crystal  system  theory  remark  static dielectric constant perpendicular to c at fixed strain  κ_33 (static, fixed strain)
wurtzite-structure ZnO with 16.7% of its cation sites occupied by Ca  relaxed lattice parameters and positions (zero stress), one Zn40Ca8O48 SQS, no configurational averaging  GGA-PBEsol  not checked against measurements  9.23  10.70
wurtzite-structure Al0.75Sc0.25N with 8.33% of its cation sites occupied by La  (0001) epitaxial film, 0% biaxial strain, alloy modeled by one Al32Sc12La4N48 SQS  GGA-PBEsol  not checked against measurements  11.45  15.78
wurtzite AlN with Be on 16.7% of the cation sites and Zr on 16.7% of the cation sites  stress-free, one quasi-random Al32Be8Zr8N48 cell  r2SCAN+rVV10  -  10.86  15.61
wurtzite-structure ZnO with 8.33% of its cation sites occupied by Be  (0001) epitaxial film, 0% biaxial strain, alloy modeled by one Zn44Be4O48 SQS  GGA-PBEsol  not checked against measurements  9.64  10.52
Be and Si co-doped wurtzite AlN (8.33% and 8.33% of cation sites, respectively)  relaxed lattice parameters and positions (zero stress), one Al40Be4Si4N48 SQS, no configurational averaging  r²SCAN  -  8.18  9.76
wurtzite GaN with Mg on 12.5% of the cation sites and compensating vacancies on 4.17% of the N sites  relaxed lattice parameters and positions (zero stress), one Ga42Mg6N46 SQS, no configurational averaging  LDA  not checked against measurements; the gap is narrow, which makes responses unsure  10.49  11.56
wurtzite Al0.83Sc0.17N with compensating vacancies on 2.08% of the cation sites and compensating vacancies on 2.08% of the N sites  stress-free, one quasi-random Al39Sc8N47 cell  r²SCAN  -  8.87  11.44
wurtzite GaN with Mg on 8.33% of the cation sites and Nb on 4.17% of the cation sites  stress-free, one quasi-random Ga42Mg4Nb2N48 cell  r2SCAN+rVV10  not checked against measurements  9.98  11.20
wurtzite AlN co-doped with Ti on 8.33% of cation sites and C on 8.33% of anion sites  relaxed lattice parameters and positions (zero stress), one Al44Ti4C4N44 SQS, no configurational averaging  HSE  -  8.55  10.83
wurtzite GaN with compensating vacancies on 4.17% of the cation sites and compensating vacancies on 4.17% of the N sites  stress-free, Ga46N46 cell  r2SCAN+rVV10  -  9.71  11.65
wurtzite-structure AlN with 8.33% of its cation sites occupied by La  (0001) epitaxial film, +3% biaxial strain, alloy modeled by one Al44La4N48 SQS  r²SCAN  not checked against measurements  10.17  12.10
wurtzite Al0.75Sc0.25N with Gd on 16.7% of the cation sites  stress-free, one quasi-random Al28Sc12Gd8N48 cell  GGA-PBEsol  -  11.11  15.28
wurtzite-structure Al0.67Sc0.33N with 8.33% of its cation sites occupied by Y  (0001) epitaxial film, +1% biaxial strain, alloy modeled by one Al28Sc16Y4N48 SQS  LDA  not checked against measurements  10.57  16.04
wurtzite GaN with Gd on 50% of the cation sites  stress-free, one quasi-random Ga24Gd24N48 cell  HSE  not checked against measurements  12.46  17.29
Ca and Si co-doped wurtzite AlN (8.33% and 8.33% of cation sites, respectively)  (0001) epitaxial film, +1% biaxial strain, alloy modeled by one Al40Ca4Si4N48 SQS  GGA-PBEsol  not checked against measurements  9.13  10.85
wurtzite-structure AlN with 4.17% of its cation sites occupied by Cr  relaxed lattice parameters and positions (zero stress), one Al46Cr2N48 SQS, no configurational averaging  r²SCAN  -  8.11  9.54
wurtzite GaN with Zn on 4.17% of the cation sites and Ta on 2.08% of the cation sites  stress-free, one quasi-random Ga45Zn2TaN48 cell  LDA  not checked against measurements  10.06  11.23
wurtzite GaN with Y on 8.33% of the cation sites  (0001) film at -3% biaxial strain, one quasi-random Ga44Y4N48 cell  r²SCAN  not checked against measurements  9.56  11.05
B and Gd co-doped wurtzite AlN (4.17% and 4.17% of cation sites, respectively)  relaxed lattice parameters and positions (zero stress), one Al44B2Gd2N48 SQS, no configurational averaging  LDA  -  8.79  10.16
wurtzite-structure GaN with 33.3% of its cation sites occupied by Gd  (0001) epitaxial film, -2% biaxial strain, alloy modeled by one Ga32Gd16N48 SQS  r2SCAN+rVV10  not checked against measurements  11.97  13.83
wurtzite-structure Al0.67Sc0.33N with 16.7% of its cation sites occupied by B  (0001) epitaxial film, -1% biaxial strain, alloy modeled by one Al24Sc16B8N48 SQS  LDA  not checked against measurements  11.72  16.80
wurtzite-structure GaN with 25% of its cation sites occupied by Y  relaxed lattice parameters and positions (zero stress), one Ga36Y12N48 SQS, no configurational averaging  r²SCAN  not checked against measurements  11.21  13.86
wurtzite GaN with Li on 4.17% of the cation sites and Hf on 8.33% of the cation sites  stress-free, one quasi-random Ga42Hf4Li2N48 cell  r2SCAN+rVV10  not checked against measurements  9.97  11.39
wurtzite-structure AlN with 50% of its cation sites occupied by Ga  relaxed lattice parameters and positions (zero stress), one Al24Ga24N48 SQS, no configurational averaging  HSE  -  8.48  9.62